Computed values

zirconium nitride (ZrN) (#225), vacancy-mediated Bi diffusion, substitutional on the N site, paired with V_N by r²SCAN → QB(Bi, TS) from Bader charge analysis -1.35 e, transition-state bismuth magnetic moment 0 μB, transition-state relaxation volume 35.1 Å^3, shortest Bi-Zr interatomic distance at the saddle point 2.57 angstrom, shortest Bi-N interatomic distance at the saddle point 3.04 angstrom